Q: What does AM05 give for AgHf (P4/nmm)?
A: The average DOS within approximately ±0.2 eV of the Fermi level is 0.535 states/eV per atom and the ⟨v_F⟩ is 4.615 10⁵ m/s.

Task: estimate the r²SCAN result for ReWTe4 (P-6m2).
Answer: average DOS within approximately ±0.2 eV of the Fermi level 0.523 states/eV per atom

Q: What does GGA-PBEsol give for Y2PdZnSn4 (P4/mmm) (on the lattice of Y2PdCdSn4)?
A: The average DOS within approximately ±0.2 eV of the Fermi level is 0.444 states/eV per atom.

Q: What does RPBE give for LiAl2 (Fm-3m) (on the lattice of AuAl2)?
A: The average DOS within approximately ±0.2 eV of the Fermi level is 0.401 states/eV per atom and the ⟨v_F⟩ is 10.68 10⁵ m/s.

Task: estimate the r²SCAN result for Al2NP (P-3m1).
Answer: average DOS within approximately ±0.2 eV of the Fermi level 0.278 states/eV per atom and ⟨v_F⟩ 10.48 10⁵ m/s

Q: What does GGA-PBE give for cubic YH3 (under biaxial strain of +2.4% in the (001) plane, other dimensions fixed) (remark: doubtful)?
A: The average DOS within approximately ±0.2 eV of the Fermi level is 0.074 states/eV per atom.

Task: estimate the DFT-LDA result for HfZr3N4 (Cmmm).
Answer: average DOS within approximately ±0.2 eV of the Fermi level 0.334 states/eV per atom

Task: estimate the DFT-LDA result for Si7C (P-43m) (remark: doubtful).
Answer: average DOS within approximately ±0.2 eV of the Fermi level 0.049 states/eV per atom

Q: What does GGA-PBEsol give for SnNiCuAg (F-43m)?
A: The average DOS within approximately ±0.2 eV of the Fermi level is 0.392 states/eV per atom and the ⟨v_F⟩ is 8.426 10⁵ m/s.

Q: What does DFT-LDA give for In2GaY2As (Amm2) (at p = 0.5 GPa)?
A: The average DOS within approximately ±0.2 eV of the Fermi level is 0.369 states/eV per atom.

Q: What does GGA-PBE give for Si4GeC3 (P-43m) (remark: doubtful)?
A: The average DOS within approximately ±0.2 eV of the Fermi level is 0.112 states/eV per atom.

Q: What does GFN1-xTB (tight binding) give for Ti2SeS (Pmm2) (+1.2% (010) biaxial strain)?
A: The average DOS within approximately ±0.2 eV of the Fermi level is 3.148 states/eV per atom, the ⟨v_F⟩ is 0.382 10⁵ m/s and the avg. in-plane stress (+ = tension) is 1.700 GPa.

Q: What does LDA (VWN) give for GaCuO2 (P4mm)?
A: The average DOS within approximately ±0.2 eV of the Fermi level is 0.343 states/eV per atom and the ⟨v_F⟩ is 5.354 10⁵ m/s.

Q: What does DFT-LDA give for Cu5Ag2Mn3 (P4/mmm) (-0.8% (001) biaxial strain)?
A: The average DOS within approximately ±0.2 eV of the Fermi level is 0.682 states/eV per atom, the spin polarisation of the electronic states near the Fermi level is -57.67 % and the maximum site-projected spin moment is 3.173 μ_B.

Task: estimate the GGA-PBE result for hcp Hf.
Answer: average DOS within approximately ±0.2 eV of the Fermi level 0.779 states/eV per atom and ⟨v_F⟩ 4.007 10⁵ m/s

Q: What does SCAN give for SnMnCu2 (Cmcm) (-2.25% (100) biaxial strain)?
A: The average DOS within approximately ±0.2 eV of the Fermi level is 0.397 states/eV per atom, the spin polarisation of the electronic states near the Fermi level is -33.78 % and the maximum site-projected spin moment is 3.884 μ_B.
In the lab, unstrained SnMnCu2 (Heusler, Fm-3m) shows an ordered moment of 4.1 μB (for Mn).